Calculations on Rh2Cu3 [R-3m] (+0.5% biaxial strain in the (0001) plane) with optB88-vdW yield a density of states N(E) averaged over approximately EF ± 0.2 eV of 0.897 states/eV per atom. With HSE, we obtain for VRh3 [Pm-3m] (+1.5% uniaxial strain along [111], other dimensions held) a density of states N(E) averaged over approximately EF ± 0.2 eV of 0.392 states/eV per atom, a Fermi-surface average of vF of 6.397 10⁵ m/s, an elastic strain energy of 5.283 meV atom⁻¹ and a uniaxial stress (tension positive) of 8.365 GPa.